Computed values

formula  case  theory  remark  result
monoclinic HfO₂  Nb_Hf–Fᵢ center, minimum-energy configuration at every charge state  DD-r2SCAN  not checked against measurements  defect relaxation volume in charge state -1 at E_F = E_VBM 2.6 Å³; charge-state -1 relaxation volume, Fermi level pinned to the conduction band edge 1.3 Å³
w-AlN  C_N–C_N center, minimum-energy configuration at every charge state  DD-r2SCAN  not checked against measurements  Ω_rel at q = 0 5.5 Å³; biaxial strain coefficient of the formation energy, (001) plane, tensile strain positive, charge state q = 0 -251 meV/%; rate of change of the formation energy with uniaxial-stress tensile strain along [100], q = 0, lowest value over orientations -106 meV/%; strain derivative of the defect formation energy for uniaxial stress along [100] (tensile strain positive), charge state 0, maximum over defect orientations -81 meV/%